First-principles data

Compound  System  Method  Remark  Result
short-circuited capacitor of tetragonal P4mm PbTiO3(001) with TiN(001) electrodes  16 cation planes thick, ending in TiO2 below and PbO above, rock-salt TiN strained to fit the film, abrupt single-domain model, polarized away from the top interface  r2SCAN+rVV10  not checked against measurements; the electrode is strained by up to 8.1%; sensitive to the k-mesh; carriers spilled into the film in r2SCAN+rVV10, so barriers and fields reflect a pinned band edge, not the interface  electric displacement field (D) at the film midplane 84.1 μC/cm²
Si-terminated MoSi2(10-11) slab (hexagonal bulk structure) with HN(CH3)2 adsorbed  -  optB88-vdW//rev-vdW-DF2  the same calculation in rev-vdW-DF2 missed its lab check  binding energy to the surface (negative if bound) -1.28 eV; reaction energy to form it from the gases CH4, NH3 and H2 0.60 eV
(2×1) phase of H-covered Ge(001)  reaction H* + H* → H2(g) (recombinative desorption) at the two atoms of one dimer (Ge-H and Si-H), 2.56 nm² cell  r2SCAN+rVV10  other bonds change too; the surface rearranged as it relaxed  R(H-H) in the transition-state geometry, new bond 1.02 Å; transition-state interatomic distance of the Ge–H bond broken in the reaction 2.08 Å; transition-state interatomic distance of the Si–H bond broken in the reaction 1.65 Å; lower-bound estimate of the transition structure's imaginary frequency 931 cm-1
gaseous dichlorobis(cyclopentadienyl)zirconium (ZrCp2Cl2)  C atom (bonded to H, 2 C and Zr; one of 10 alike), isolated molecule  PBEsol ΔSCF on r2SCAN+rVV10 geometries  its lab check passed, but lacked some of these elements  carbon 1s ionisation energy referred to the vacuum level and calibrated against one measured line 290.60 eV; shift in C 1s core ionisation energy relative to carbon attached to 4 H in CH4 gas -0.24 eV